Calculated properties

Sc3Mn2PtGe3 (Amm2), spin polarisation off | PBEsol | density of states N(E) averaged over approximately EF ± 0.2 eV 0.802 states/eV per atom | ΔE vs. FM start 188.5 meV per Mn atom
VNbGe2 (P-6m2), at 5 GPa | r2SCAN | density of states N(E) averaged over approximately EF ± 0.2 eV 0.335 states/eV per atom | Fermi-surface average of vF 2.695 10⁵ m/s | DOS spin polarization near EF 65.32 % | maximum site-projected spin moment 2.114 μB
In5CuSe6S2 (R3m) | PBEsol | density of states N(E) averaged over approximately EF ± 0.4 eV 0.260 states/eV per atom
Sc2MnAlO6 (R3) | AM05 | magnetic moment 0.40 μB/atom
CaZnBiSb (I4/mmm), -1% (100) biaxial strain | HSE06 | calculated band gap Eg 0.00 eV
WAl5 (R32), +2% (10-10) biaxial strain | OFR2 | density of states N(E) averaged over approximately EF ± 0.2 eV 0.278 states/eV per atom | strain energy 10.70 meV per atom | average in-plane stress (σxx + σyy)/2 (tensile > 0) 5.824 GPa
MgAg2HfSe4 (I-4) | HSE06 | E_form -0.91 eV atom⁻¹
IrNiSi (P4/nmm) | r2SCAN | average volume per atom 12.3 Å³/atom
CsBaP (F-43m) | RPA@r²SCAN | E_form -0.68 eV atom⁻¹
cubic Laves phase yttrium dialuminide | PBEsol | calculated density 3.988 g/cm³ | average nearest-neighbor distance 2.919 Å | unit-cell parameter a 7.807 Å | mean Y-site bond distance (CN = 16) 3.273 Å; vs measured: density 3.933 g/cm³ (X-ray density), a = 7.86 Å (MgCu2 type (C15))
Al4CO4 (aluminum tetraoxycarbide) (Cmc2_1) | TPSS (remark: doubtful) | hole effective mass (harmonic mean over directions) 5.344 mₑ
NaTiS2 (P-3m1) | r2SCAN | calculated density 3.095 g/cm³ | average nearest-neighbor distance 2.567 Å | unit-cell parameter a 3.512 Å | c-axis lattice parameter 6.782 Å | mean Ti-site bond distance (CN = 6) 2.483 Å